First-principles data

SCAN run on GaCoRuZr (#216) finished: N(E) within ~0.2 eV of EF = 0.089 states/eV per atom
PBEsol+U run on YB2C (#51), with the lattice vectors of UB2C finished: N(E) within ~0.2 eV of EF = 0.233 states/eV per atom
DFT (PBEsol) run on Cs2NaNbOH5 (I4mm) (remark: doubtful: the average over energy may be far from the value at the Fermi level itself, and can even change the other way) finished: N(E) within ~0.2 eV of EF = 0.487 states/eV per atom
DFT-LDA run on Al3NiCoIrZr3 (#174) finished: N(E) within ~0.2 eV of EF = 0.533 states/eV per atom
rev-vdW-DF2 run on Al6ScMg (#123), biaxially strained by +1% in the (001) plane finished: N(E) within ~0.2 eV of EF = 0.439 states/eV per atom, average in-plane stress (tensile positive) = 1.528 GPa
r2SCAN meta-GGA run on Mn5VTa4 (#123), biaxially strained by -1% in the (001) plane finished: N(E) within ~0.2 eV of EF = 0.233 states/eV per atom, strain-induced change in total energy = 4.859 meV/atom, average in-plane stress (tensile positive) = -5.792 GPa
DFT-LDA run on Ti2Sb (#194) finished: N(E) within ~0.2 eV of EF = 1.307 states/eV per atom
MS-B86bl run on ordered InGaSe1.5Te1.5 (#10) finished: N(E) within ~0.2 eV of EF = 0.373 states/eV per atom
vdW-DF-C09 run on Hg4Au (#139), with the lattice vectors of AuAg4 finished: N(E) within ~0.2 eV of EF = 0.320 states/eV per atom
SOGGA11 run on WNi7 (P-6m2) finished: N(E) within ~0.2 eV of EF = 1.248 states/eV per atom
DFT (PBEsol) run on Al4Ni2PtIr (#107) finished: N(E) within ~0.2 eV of EF = 0.452 states/eV per atom, GH = 61.66 GPa, E_VRH = 167.3 GPa, C11 = 305.1 GPa, C12 = 100.6 GPa, C13 = 179.7 GPa
EV93 run on Cu2ZnGeSTe3 (Cm) finished: N(E) within ~0.2 eV of EF = 0.036 states/eV per atom
DFT (PBEsol) run on Cd2OTe (#122), biaxially strained by +0.75% in the (100) plane finished: N(E) within ~0.2 eV of EF = 0.134 states/eV per atom, strain-induced change in total energy = 0.310 meV/atom, average in-plane stress (tensile positive) = 0.296 GPa
HISS+SOC run on InGe2Te3 (#71), +3% equibiaxial strain in (001), other strain components zero finished: N(E) within ~0.2 eV of EF = 0.316 states/eV per atom
HSE06 hybrid DFT run on AlZn5Ag4 (#123) (remark: doubtful) finished: N(E) within ~0.2 eV of EF = 0.212 states/eV per atom
DFT (PBEsol) run on HfPd8 (I4/mmm) finished: N(E) within ~0.2 eV of EF = 0.941 states/eV per atom, GH = 70.29 GPa, E_VRH = 188.8 GPa, C11 = 318.1 GPa, C12 = 112.0 GPa, C13 = 173.9 GPa